Computed values

Calculations on LaMn2GeSi [I4mm] (spins ferromagnetic) with PBEsol yield a net magnetic moment of 0.7 μB/atom.

Calculations on monoclinic AmCl₂ [P2₁/c] with r2SCAN yield an elastic Debye temperature of 149.9 K.

Calculations on β-B2O3 [Cmc21] with DD-PBE0 yield a calculated smallest direct gap of 12.70 eV.

Calculations on C16H8F6O6S2 [P-1] (at 1 GPa) with DD-r2SCANH yield a calculated smallest direct gap of 4.011 eV.

Calculations on triclinic K₂SrZn₂Se₃S [P1] (P1 chemical order, 41% hetero-pairs) with SevenNet-0 (machine-learned potential) yield a formation energy of -1.2 eV/atom.

With PBEsol, we obtain for Co5PdAl6 [Cmmm] (+1.5% uniaxial strain along [010]) a volume of 12 Å³/atom.

Calculations on monoclinic Ca₂AgBiS₄ [P2/m] with r2SCAN yield a bulk modulus of 65 GPa.

With PBEsol, we obtain for tetragonal SrPt₂AlGe [P4/nmm] a formation energy of -0.9 eV/atom.

Calculations on cubic FrKGaAgCl₆ [F-43m] (lattice parameters set to FrKScAgCl₆ values) with PBEsol yield an onset of strong absorption (10 per μm) of 2.928 eV, a reflectance at 589 nm of 14.17 %, a refractive index at 589 nm of 2.190, an extinction coefficient at 589 nm of 0.175, a refractive index at 193 nm of 2.110 and an extinction coefficient at 193 nm of 0.671.

With r2SCAN, we obtain for cubic Co₇Al [Fm-3m] (+0.75% (001) biaxial strain) a net magnetic moment of 1.4 μB/atom.

Calculations on monoclinic In₂AlGa₂P₄As [Cm] (under uniaxial strain of +1.2% in the [100] direction) with PBEsol yield a volume of 23 Å³/atom.

Calculations on trigonal RhAgPtAl₅ [P3m1] with MS-PBEl yield a density of states within about 0.2 eV of the Fermi level of 0.202 states/eV per atom.

Calculations on monoclinic C₆H₁₄N₈NiO₂ [P2₁/c] (external pressure of 4 GPa) with r2SCANh yield a calculated smallest direct gap of 2.465 eV.

With PET-MAD-S 1.6 (machine-learned potential), we obtain for Sr5Ag [P4/mmm] an elastic constant C44 of 10.98 GPa, a Poisson's ratio (Hill average) of 0.217, a longitudinal speed of sound in a polycrystal of 2.901 km/s, a transverse speed of sound in a polycrystal of 1.744 km/s and an elastic Debye temperature of 159.8 K.

Calculations on rhombohedral Co₅Al₂ [R-3m] with SevenNet-0 (machine-learned potential) yield a shear modulus (Hill average) of 54.52 GPa, a Young's modulus (Hill average) of 151.0 GPa, an elastic constant C11 of 370.2 GPa, an elastic constant C12 of 160.9 GPa, an elastic constant C13 of 117.1 GPa and an elastic constant C33 of 428.3 GPa.

With HSE06, we obtain for tetragonal In₃Ga₂N₄As [I-4m2] a calculated band gap of 0.0 eV.

With PBEsol, we obtain for Cu7Sn3 [C2/m] a density of states within about 0.2 eV of the Fermi level of 0.309 states/eV per atom.

With vdW-DF2, we obtain for tetragonal Au₂AlBO₄ [I-4] a volume of 12 Å³/atom.

Calculations on rutile VO₂ [P4₂/mnm] (under uniaxial strain of +2.4% in the [110] direction) with vdW-DF-cx yield a density of states within about 0.2 eV of the Fermi level of 0.523 states/eV per atom, a spin polarisation near the Fermi level of 91.19 % and a largest spin moment on one atom of 1.047 μB.

With r2SCAN, we obtain for orthorhombic Al₅P₂As₃ [Imm2] a density of 3.201 g/cm³, a mean distance to the nearest neighbour of 2.402 Å, a lattice constant a of 3.955 Å, a lattice constant b of 19.79 Å, a lattice constant c of 5.590 Å and a mean distance from the As site to its 4 nearest neighbours of 2.447 Å.

Calculations on orthorhombic MnPb₄ [Fmmm] (+2% (001) biaxial strain) with PBEsol (remark: not the ground state) yield a largest spin moment on one atom of 3.476 μB, an energy relative to the unstrained cell of 7.300 meV/atom and a mean in-plane stress, positive in tension of 2.056 GPa.

Calculations on tetragonal Co₄AgTi₅ [P4/mmm] with EAM (force field) (remark: doubtful: it relaxed to a cell whose proportions differ from the given one's by over 8%) yield an elastic constant C44 of 79.06 GPa, a Poisson's ratio (Hill average) of 0.360, a longitudinal speed of sound in a polycrystal of 5.291 km/s, a transverse speed of sound in a polycrystal of 2.474 km/s and an elastic Debye temperature of 336.9 K.

Calculations on Mg6SnO8 [Fm-3m] (+0.75% biaxial strain in the (001) plane) with r2SCAN0 yield a calculated smallest direct gap of 6.723 eV.

Calculations on tetragonal Ac₂CrAlO₆ [P4/mmm] with PBEsol (remark: not the ground state) yield a net magnetic moment of 0.3 μB/atom.